Valence-band holes in rhombohedral Ta₃Sb(PO₄)₆ in R3, #146 was studied in r²SCAN + SOC (remark: The holes are so heavy that they may hop rather than move in bands, which the calculation assumes), where its thermopower S with 1e+18 carriers/cm³ at 300 K equals 720 μV K⁻¹, its thermopower S with 1e+19 carriers/cm³ at 300 K equals 522 μV K⁻¹, its thermopower S with 1e+20 carriers/cm³ at 300 K equals 322 μV K⁻¹ and its thermopower S with 1e+21 carriers/cm³ at 300 K equals 106 μV K⁻¹. Holes in Ca2NH in Fd-3m was studied in r²SCAN + SOC (remark: The holes are so heavy that they may hop rather than move in bands, which the calculation assumes), where its thermopower S with 1e+18 carriers/cm³ at 300 K equals 765 μV K⁻¹, its thermopower S with 1e+19 carriers/cm³ at 300 K equals 567 μV K⁻¹, its thermopower S with 1e+20 carriers/cm³ at 300 K equals 369 μV K⁻¹ and its thermopower S with 1e+21 carriers/cm³ at 300 K equals 174 μV K⁻¹. Free carriers (electrons) in hexagonal LaCuSi in P6₃/mmc, #194 was studied in HSE06 + SOC, where its thermopower S with 1e+18 carriers/cm³ at 300 K equals -13 μV K⁻¹, its thermopower S with 1e+19 carriers/cm³ at 300 K equals -13 μV K⁻¹, its thermopower S with 1e+20 carriers/cm³ at 300 K equals -13 μV K⁻¹ and its thermopower S with 1e+21 carriers/cm³ at 300 K equals -12 μV K⁻¹. Within r²SCAN + SOC, valence-band holes in monoclinic Cu₂GeS₃ (remark: The undoped crystal's own electrons and holes change the coefficient by 10 μV/K or more up to 10¹⁹ per cm³ at 600 K and up to 10¹⁹ at 900 K, and the second set's often at heavier doping and lower temperature too. Those values, of which some even have their sign reversed, hang on the gap, and on giving electrons and holes the same relaxation time. r2SCAN usually makes a gap too narrow. HSE06 gives these bands a gap of 1.20 eV) is found to have a thermopower S with 1e+18 carriers/cm³ at 300 K of 559 μV K⁻¹, a thermopower S with 1e+19 carriers/cm³ at 300 K of 363 μV K⁻¹, a thermopower S with 1e+20 carriers/cm³ at 300 K of 188 μV K⁻¹ and a thermopower S with 1e+21 carriers/cm³ at 300 K of 74 μV K⁻¹. Free carriers (electrons) in orthorhombic BaGa₂Te₄ in Cccm, #66 was studied in HSE06 + SOC, where its thermopower S with 1e+18 carriers/cm³ at 300 K equals -317 μV K⁻¹, its thermopower S with 1e+19 carriers/cm³ at 300 K equals -138 μV K⁻¹ and its thermopower S with 1e+20 carriers/cm³ at 300 K equals -37 μV K⁻¹. Holes in YbGa5 in I4/mmm was studied in r²SCAN + SOC (remark: The undoped crystal's own electrons and holes change the coefficient by 10 μV/K or more up to 10²¹ per cm³ at 300 K, up to 10²¹ at 600 K and up to 10²¹ at 900 K, and the second set's often at heavier doping and lower temperature too. Those values, of which some even have their sign reversed, hang on the overlap, and on giving electrons and holes the same relaxation time. r2SCAN can close a real gap), where its thermopower S with 1e+18 carriers/cm³ at 300 K equals -26 μV K⁻¹, its thermopower S with 1e+19 carriers/cm³ at 300 K equals -27 μV K⁻¹, its thermopower S with 1e+20 carriers/cm³ at 300 K equals -28 μV K⁻¹ and its thermopower S with 1e+21 carriers/cm³ at 300 K equals -37 μV K⁻¹. Valence-band holes in orthorhombic Be₂PN₃ in Cmc2₁, #36 was studied in r²SCAN + SOC, where its thermopower S with 1e+18 carriers/cm³ at 300 K equals 553 μV K⁻¹, its thermopower S with 1e+19 carriers/cm³ at 300 K equals 356 μV K⁻¹, its thermopower S with 1e+20 carriers/cm³ at 300 K equals 172 μV K⁻¹ and its thermopower S with 1e+21 carriers/cm³ at 300 K equals 65 μV K⁻¹. Valence-band holes in rhombohedral Ge₈Te₇Se in R3m, #160 was studied in r²SCAN + SOC (remark: The undoped crystal's own electrons and holes change the coefficient by 10 μV/K or more up to 10¹⁸ per cm³ at 600 K and up to 10¹⁹ at 900 K, and the second set's often at heavier doping and lower temperature too. Those values hang on the gap, and on giving electrons and holes the same relaxation time. r2SCAN usually makes a gap too narrow. HSE06 gives these bands a gap of 0.52 eV), where its thermopower S with 1e+18 carriers/cm³ at 300 K equals 487 μV K⁻¹, its thermopower S with 1e+19 carriers/cm³ at 300 K equals 292 μV K⁻¹, its thermopower S with 1e+20 carriers/cm³ at 300 K equals 126 μV K⁻¹ and its thermopower S with 1e+21 carriers/cm³ at 300 K equals 30 μV K⁻¹. Within r²SCAN + SOC, free carriers (electrons) in monoclinic ThB₂O₅ in C2/c, #15 (remark: The electrons are so heavy that they may hop rather than move in bands, which the calculation assumes) is found to have a thermopower S with 1e+18 carriers/cm³ at 300 K of -801 μV K⁻¹, a thermopower S with 1e+19 carriers/cm³ at 300 K of -603 μV K⁻¹, a thermopower S with 1e+20 carriers/cm³ at 300 K of -405 μV K⁻¹ and a thermopower S with 1e+21 carriers/cm³ at 300 K of -206 μV K⁻¹. Within HSE06, valence-band holes in tetragonal DyIrSi₃ in I4mm, #107 is found to have a thermopower S with 1e+18 carriers/cm³ at 300 K of 2 μV K⁻¹, a thermopower S with 1e+19 carriers/cm³ at 300 K of 2 μV K⁻¹, a thermopower S with 1e+20 carriers/cm³ at 300 K of 2 μV K⁻¹ and a thermopower S with 1e+21 carriers/cm³ at 300 K of 2 μV K⁻¹. Within r²SCAN + SOC, holes in AgAlO2 in P63/mmc is found to have a thermopower S with 1e+18 carriers/cm³ at 300 K of 827 μV K⁻¹, a thermopower S with 1e+19 carriers/cm³ at 300 K of 629 μV K⁻¹, a thermopower S with 1e+20 carriers/cm³ at 300 K of 430 μV K⁻¹ and a thermopower S with 1e+21 carriers/cm³ at 300 K of 230 μV K⁻¹. Within r²SCAN + SOC, free carriers (electrons) in pyrite FeS₂ in Pa3̄, #205 (remark: The undoped crystal's own electrons and holes change the coefficient by 10 μV/K or more up to 10¹⁸ per cm³ at 900 K, and the second set's often at heavier doping and lower temperature too. Those values hang on the gap, and on giving electrons and holes the same relaxation time. r2SCAN usually makes a gap too narrow) is found to have a thermopower S with 1e+18 carriers/cm³ at 300 K of -387 μV K⁻¹, a thermopower S with 1e+19 carriers/cm³ at 300 K of -198 μV K⁻¹ and a thermopower S with 1e+20 carriers/cm³ at 300 K of -63 μV K⁻¹. Valence-band holes in orthorhombic NaPd₃Si₂ in Imm2, #44 was studied in HSE06 + SOC, where its thermopower S with 1e+18 carriers/cm³ at 300 K equals -8 μV K⁻¹, its thermopower S with 1e+19 carriers/cm³ at 300 K equals -8 μV K⁻¹, its thermopower S with 1e+20 carriers/cm³ at 300 K equals -8 μV K⁻¹ and its thermopower S with 1e+21 carriers/cm³ at 300 K equals -8 μV K⁻¹. Within HSE06 + SOC, valence-band holes in trigonal MgGeSe₂ in P3̄m1, #164 is found to have a thermopower S with 1e+18 carriers/cm³ at 300 K of 575 μV K⁻¹, a thermopower S with 1e+19 carriers/cm³ at 300 K of 377 μV K⁻¹, a thermopower S with 1e+20 carriers/cm³ at 300 K of 186 μV K⁻¹ and a thermopower S with 1e+21 carriers/cm³ at 300 K of 40 μV K⁻¹. Valence-band holes in orthorhombic TiAsTe in Immm, #71 was studied in r²SCAN + SOC (remark: The undoped crystal's own electrons and holes change the coefficient by 10 μV/K or more up to 10²¹ per cm³ at 300 K, up to 10²¹ at 600 K and up to 10²¹ at 900 K, and the second set's often at heavier doping and lower temperature too. Those values, of which some even have their sign reversed, hang on the overlap, and on giving electrons and holes the same relaxation time. r2SCAN can close a real gap. HSE06 gives these bands no gap), where its thermopower S with 1e+18 carriers/cm³ at 300 K equals 11 μV K⁻¹, its thermopower S with 1e+19 carriers/cm³ at 300 K equals 12 μV K⁻¹, its thermopower S with 1e+20 carriers/cm³ at 300 K equals 13 μV K⁻¹ and its thermopower S with 1e+21 carriers/cm³ at 300 K equals 14 μV K⁻¹. Within r²SCAN + SOC, valence-band holes in monoclinic MgZnS₂ in Cm, #8 is found to have a thermopower S with 1e+18 carriers/cm³ at 300 K of 629 μV K⁻¹, a thermopower S with 1e+19 carriers/cm³ at 300 K of 432 μV K⁻¹, a thermopower S with 1e+20 carriers/cm³ at 300 K of 246 μV K⁻¹ and a thermopower S with 1e+21 carriers/cm³ at 300 K of 96 μV K⁻¹. Free carriers (electrons) in orthorhombic BaYCuTeSe₂ in Cmcm, #63 was studied in HSE06 + SOC, where its thermopower S with 1e+18 carriers/cm³ at 300 K equals -433 μV K⁻¹, its thermopower S with 1e+19 carriers/cm³ at 300 K equals -240 μV K⁻¹ and its thermopower S with 1e+20 carriers/cm³ at 300 K equals -83 μV K⁻¹. Within r²SCAN + SOC, holes in TbS2 in P21/c (remark: The undoped crystal's own electrons and holes change the coefficient by 10 μV/K or more up to 10¹⁸ per cm³ at 600 K and up to 10¹⁹ at 900 K, and the second set's often at heavier doping and lower temperature too. Those values hang on the gap, and on giving electrons and holes the same relaxation time. r2SCAN usually makes a gap too narrow. In the DFT code and without spin-orbit coupling, HSE06 gives these bands a gap of 1.06 eV) is found to have a thermopower S with 1e+18 carriers/cm³ at 300 K of 579 μV K⁻¹, a thermopower S with 1e+19 carriers/cm³ at 300 K of 381 μV K⁻¹, a thermopower S with 1e+20 carriers/cm³ at 300 K of 188 μV K⁻¹ and a thermopower S with 1e+21 carriers/cm³ at 300 K of 32 μV K⁻¹. Valence-band holes in monoclinic Ba₂Sb₂O₂Se₃ in C2/m, #12 was studied in HSE06 + SOC, where its thermopower S with 1e+18 carriers/cm³ at 300 K equals 473 μV K⁻¹, its thermopower S with 1e+19 carriers/cm³ at 300 K equals 282 μV K⁻¹, its thermopower S with 1e+20 carriers/cm³ at 300 K equals 128 μV K⁻¹ and its thermopower S with 1e+21 carriers/cm³ at 300 K equals 39 μV K⁻¹. Within r²SCAN + SOC, electrons in Li2MgPb in Fm-3m (remark: The undoped crystal's own electrons and holes change the coefficient by 10 μV/K or more up to 10²¹ per cm³ at 300 K, up to 10²¹ at 600 K and up to 10²¹ at 900 K, and the second set's often at heavier doping and lower temperature too. Those values, of which some even have their sign reversed, hang on the overlap, and on giving electrons and holes the same relaxation time. r2SCAN can close a real gap. HSE06 gives these bands no gap) is found to have a thermopower S with 1e+18 carriers/cm³ at 300 K of 2 μV K⁻¹, a thermopower S with 1e+19 carriers/cm³ at 300 K of 2 μV K⁻¹, a thermopower S with 1e+20 carriers/cm³ at 300 K of 2 μV K⁻¹ and a thermopower S with 1e+21 carriers/cm³ at 300 K of 1 μV K⁻¹. Valence-band holes in hexagonal ThRh₂ in P6₃/mmc, #194 was studied in HSE06 + SOC, where its thermopower S with 1e+18 carriers/cm³ at 300 K equals 1 μV K⁻¹, its thermopower S with 1e+19 carriers/cm³ at 300 K equals 1 μV K⁻¹, its thermopower S with 1e+20 carriers/cm³ at 300 K equals 3 μV K⁻¹ and its thermopower S with 1e+21 carriers/cm³ at 300 K equals 16 μV K⁻¹. Within r²SCAN + SOC, free carriers (electrons) in monoclinic Zn(HSeO₃)₂·2H₂O in P2₁/c, #14 is found to have a thermopower S with 1e+18 carriers/cm³ at 300 K of -621 μV K⁻¹, a thermopower S with 1e+19 carriers/cm³ at 300 K of -424 μV K⁻¹, a thermopower S with 1e+20 carriers/cm³ at 300 K of -233 μV K⁻¹ and a thermopower S with 1e+21 carriers/cm³ at 300 K of -90 μV K⁻¹. Within r²SCAN + SOC, electrons in NaOH·H2O in Pbca is found to have a thermopower S with 1e+18 carriers/cm³ at 300 K of -404 μV K⁻¹, a thermopower S with 1e+19 carriers/cm³ at 300 K of -213 μV K⁻¹ and a thermopower S with 1e+20 carriers/cm³ at 300 K of -68 μV K⁻¹. Valence-band holes in trigonal CdZnTe₂ in P3m1, #156 was studied in HSE06 + SOC, where its thermopower S with 1e+18 carriers/cm³ at 300 K equals 369 μV K⁻¹, its thermopower S with 1e+19 carriers/cm³ at 300 K equals 188 μV K⁻¹, its thermopower S with 1e+20 carriers/cm³ at 300 K equals 82 μV K⁻¹ and its thermopower S with 1e+21 carriers/cm³ at 300 K equals 27 μV K⁻¹.